Calculated properties

Crystal; Space group; Functional; Remark; Result
Pb6LaO7Br; Cmcm; r2SCAN+rVV10; -; magnetic moment 0.00 μB per atom
Rb2CaMgBi2; Pccm, No. 49; r2SCAN+rVV10; -; magnetic moment 0.00 μB per atom
Li3MnFe4O8; P1, No. 1; r2SCAN+U; -; E_form -1.85 eV/atom
PdTe2Cl6; P-1; optB86b-vdW; -; magnetic moment 0.00 μB per atom
Cs2Zn(SeO3)2; R-3m, No. 166; r2SCAN+rVV10; -; V/N 17.1 Å³ per atom
RbNaLu2Se4; R-3m, No. 166; r2SCAN+rVV10; -; V/N 26.4 Å³ per atom
MgTiH6; R-3m, No. 166; PBE; -; calculated bandgap 0.00 eV
Li2Eu2SbAs; P21/m, No. 11; r2SCAN; -; E_form -1.15 eV/atom
Lu2YPt2; C2/m, No. 12; r2SCAN; -; "crystal density 11.82 g/cm3; signed distance to the hull of all other phases (positive above) 56 meV/atom; atomisation energy per atom 5.96 eV/atom; total density of states (TDOS) at E_F 0.76 per eV per atom"
Ca2Fe3O8; P1, No. 1; r2SCAN+U; -; V/N 11.9 Å³ per atom
Ni6GaSe2; I4mm; r2SCAN; the magnetic order is undecided; "maximum on-site magnetic moment 0.27 Bohr magnetons; μ_0M 0.02 T; absolute DOS spin polarization at E_F 12 %; FM stabilisation energy against the most favourable competing order 0.0 meV per magnetic atom"
Bi2MnO3F3; Pc; r2SCAN+rVV10; -; magnetic moment 0.00 μB per atom